low-density a-InGaZnO4 model with ρ = 5.24 g·cm⁻³, Zn atom (bonded to 4 O; to 5 O without the defect; 2.42 Å from the defect) at an O vacancy holding two H (charge 0; as two H on metals; the missing O was bonded to 2 In and 2 Zn; nearest metals Zn at 2.1 Å, In at 2.2 Å, Zn at 2.6 Å, In at 3.2 Å and Ga at 3.4 Å) / LAK on r2SCAN geometries (remark: such values missed their lab check; a learned potential made the glass; includes a lasting rearrangement of the glass) / C_Q(⁶⁷Zn): 34.9 MHz
amorphous oxide with a metal composition of In:Ga:Zn = 1:3:6, Zn atom (bonded to 4 O; 2.41 Å from the defect) at interstitial H (charge +1; as a hydroxyl; nearest metals Zn at 2.2 Å, Zn at 2.4 Å, Zn at 2.4 Å, Ga at 2.6 Å and Zn at 2.8 Å) / HSE06 on r2SCAN geometries (remark: such values missed their lab check; a learned potential made the glass; includes a lasting rearrangement of the glass) / C_Q(⁶⁷Zn): 15.6 MHz